Simulation summary

1T-GeS2 [P-3m1], carriers: electrons; PBEsol, with HSE06's band energies; acoustic phonons' share of the electrons' resistance, to the nearest 5% 15 %; electrons' density-of-states mass on HSE06's bands 1.39 mₑ
A-type La₂O₃, carriers: electrons; PBEsol, with HSE06's band energies; acoustic phonons' share of the electrons' resistance, to the nearest 5% 0.00 %; electrons' density-of-states mass on HSE06's bands 1.89 mₑ
zincblende GeSi; PBEsol, with HSE06's band energies; acoustic phonons' share of the electrons' resistance, to the nearest 5% 55 %; momentum relaxation time of electrons 140 fs; electron mobility from full matrix elements, along the best axis 870 cm²/(V s); size of the Seebeck coefficient with 10¹⁸ electrons per cm³, by that model 440 μV/K; electrons' density-of-states mass on HSE06's bands 1.14 mₑ; acoustic phonons' share of the holes' resistance, to the nearest 5% 50 %
chalcopyrite CuBS₂, carriers: electrons; PBEsol, with HSE06's band energies; acoustic phonons' share of the electrons' resistance, to the nearest 5% 25 %; electrons' density-of-states mass on HSE06's bands 0.41 mₑ
GaAlP₂ [P-4m2], carriers: electrons; PBEsol, with HSE06's band energies; acoustic phonons' share of the electrons' resistance, to the nearest 5% 35 %; electrons' density-of-states mass on HSE06's bands 1.05 mₑ; valley factor of the electrons 3.2